DFT results

Compound & Functional & Remark & Electron barrier from the lower sheet into the upper [eV] \\
\hline
ZrSe$_2$/Mo$_{0.5}$W$_{0.5}$Te$_2$ van der Waals heterostructure & r2SCAN+rVV10 with HSE06 band edges & unreliable, as it has next to no gap & -1.135 \\